First-principles data

- ZrO2 (polar orthorhombic, No. 29) doped with La and Ta on 6.25% and 6.25% of the cation sites respectively, (001) film at -2% biaxial strain, one quasi-random Zr28La2Ta2O64 cell, single domain, axis 1 the long one and 3 along the polarization as counted from fluorite: LDA (remark: not checked against measurements) elastic constant C11 430 GPa, elastic constant C22 396 GPa, elastic constant C33 397 GPa, elastic constant C23 159 GPa, elastic constant C13 157 GPa, elastic constant C12 203 GPa
- the gas-phase dissociation BeBr2⁻ → BeBr + Br⁻: ωB97M-V//ωB97X-D3(BJ) (remark: not checked against measurements) dissociation energy at 0 K 1.98 eV
- first-order saddle point on the gas-phase potential energy surface for NH3 + SiH(OSiH3)3 → H2 + Si(NH2)(OSiH3)3, singlet path; second reactant: a molecular model of a hydride; surface modeled: silica: ωB97X-D3(BJ) Si-N distance (forming bond) 1.85 Å, Si-N Mayer bond order (forming bond) 0.82
- O site occupied by N in a stack of amorphous Al2O3 between two TaN(001) contacts, 2.1 Å from the electrode's outer plane at interface 1, at a site bonded to 2 Al + 1 Ta, 8.0×10¹³ per cm²: GGA-PBEsol (remark: one site in one model; only its sign was checked against measurements) shift of the electron barrier (positive if the effective work function rises) 0.26 eV